TiHfSe4 in No. 6
functional: SevenNet-0 (machine-learned potential)
energy relative to the P21/m order with 50% unlike pairs: 0.081 meV/atom